Q: What does r²SCAN give for PbSnO3 (R-3, No. 148) (+3% uniaxial strain along [1-100])?
A: The energy relative to the unstrained cell is 5.651 meV/atom and the uniaxial stress, positive in tension is 3.486 GPa.

Q: What does SevenNet-0 (machine-learned potential) give for NbIrCo2 (Amm2, No. 38) (+2% uniaxial strain along [010])?
A: The energy relative to the unstrained cell is 2.510 meV/atom and the uniaxial stress, positive in tension is 3.006 GPa.

Task: estimate the GGA-PBEsol result for Ba2Pt4GeSb3 (P-4m2) (+0.8% biaxial strain in the (110) plane).
Answer: energy relative to the unstrained cell 1.038 meV/atom and mean in-plane stress, positive in tension 0.984 GPa

Task: estimate the SevenNet-0 (machine-learned potential) result for Pb3Cd2Se5 (R-3m) (+2% uniaxial strain along [11-20], other dimensions held).
Answer: energy relative to the unstrained cell 2.279 meV/atom and uniaxial stress, positive in tension 1.295 GPa

Q: What does SevenNet-0 (machine-learned potential) give for VW8 (I4/mmm, No. 139) (+3.6% shear strain between [100] and [001])?
A: The energy relative to the unstrained cell is 1.713 meV/atom and the shear stress is 1.028 GPa.

Q: What does r²SCAN give for In3AlSbP2As (Ima2, No. 46) (+1% biaxial strain in the (001) plane)?
A: The energy relative to the unstrained cell is 1.447 meV/atom and the mean in-plane stress, positive in tension is 0.856 GPa.

Q: What does PET-OMat-S (machine-learned potential) give for wurtzite InAs (P63mc, No. 186) (+6.75% shear strain between [0001] and [1-100])?
A: The energy relative to the unstrained cell is 8.864 meV/atom and the shear stress is 1.417 GPa.

Q: What does r2SCAN+D3(BJ) give for Hf2ZrTiSe8 (P2, No. 3) (+1.6% biaxial strain in the (100) plane, other dimensions held)?
A: The energy relative to the unstrained cell is 5.345 meV/atom and the mean in-plane stress, positive in tension is 2.251 GPa.

Q: What does MACE-MPA-0 (machine-learned potential) give for MnCo (Pm-3m, No. 221) (+4.5% uniaxial strain along [001])?
A: The energy relative to the unstrained cell is 11.13 meV/atom and the uniaxial stress, positive in tension is 6.146 GPa.

Task: estimate the GGA-PBEsol result for In4AlP2Sb3 (C2) (+5.4% shear strain between [001] and [010]).
Answer: energy relative to the unstrained cell 9.241 meV/atom and shear stress 1.880 GPa

Q: What does MACE-MPA-0 (machine-learned potential) give for Zr27O49 (P3m1, No. 156) (+1.6% biaxial strain in the (11-20) plane, other dimensions held)?
A: The energy relative to the unstrained cell is 7.418 meV/atom and the mean in-plane stress, positive in tension is 5.663 GPa.

Q: What does GGA-PBEsol give for Li5HCl4 (I4/mmm, No. 139) (+2% uniaxial strain along [110])?
A: The energy relative to the unstrained cell is 0.826 meV/atom and the uniaxial stress, positive in tension is 0.971 GPa.